Calculated properties

At the DFT-LDA level, the (1 0 0) facet of BaPdGeSi2 in I4mm (8.8 Å film) shows a calculated band gap of 0.0 eV.
At the hybrid DFT (HSE06) level, fluorine substituting for oxygen (next to 2 Ru) in Ba2TiRuO6 in P4/mmm (1 in 18) shows a density of states within about 0.4 eV of the Fermi level of 0.211 states/eV per atom.
According to PBEsol+DMFT, silicon substituting for phosphorus in Zn2MnPN4 in Fmm2 (1 in 4) has a largest lasting moment of a d shell in the paramagnet of 3.945 μB and a largest instantaneous moment of a d shell of 4.052 μB.
At the N12-SX level, a two-dimensional (2D) nanosheet of LuScS2Br2 shows a calculated widest gap near the Fermi level of 3.394 eV and a calculated gap between filled and empty levels of 3.394 eV.
According to PET-OMat-S (machine-learned potential), BaCu2Sb2Se6 in P-1 has a shear modulus (Hill average) of 8.07 GPa, a Young's modulus (Hill average) of 20.24 GPa, a Poisson's ratio (Hill average) of 0.254, a longitudinal speed of sound in a polycrystal of 2.315 km/s, a transverse speed of sound in a polycrystal of 1.330 km/s and an elastic Debye temperature of 137.9 K.
According to PBEsol+DMFT, RuRh in P-3m1 has a largest lasting moment of a d shell in the paramagnet of 0.122 μB, a largest instantaneous moment of a d shell of 1.603 μB and a mass enhancement of the quasiparticles of 1.201.
According to rev-vdW-DF2, the (10-10) surface of Sr2Cu3Al6 in P-62m (6.7 Å film) (remark: doubtful: it includes the strain energy of another functional's geometry) has a surface energy of 1.0 J/m2.
According to hybrid DFT (HSE06), N substituting for O (2-fold site) in alpha-NaVO3 in C2/c (1 in 24) has a substitution energy of 5.1 eV.